Compound	Symmetry	Case	Functional	Remark	Highest zone-center phonon frequency [cm⁻¹]
tetragonal TiYAl2O6 (titanium yttrium aluminum oxide)	P4/mmm	-	MACE-MPA-0 (machine-learned potential)	without LO-TO splitting	854
InGa3SeS3	P3m1	+1.6% biaxial strain in the (0001) plane	PBE+D3(BJ)	without LO-TO splitting	327
orthorhombic GaB3N2P2	Pmm2	-	MACE-MPA-0+D3(BJ) (machine-learned potential)	without LO-TO splitting	1255
orthorhombic intermetallic WMo2	Fmmm	biaxially strained by -1.5% in the (001) plane	SevenNet-l3i5 (machine-learned potential)	without LO-TO splitting	224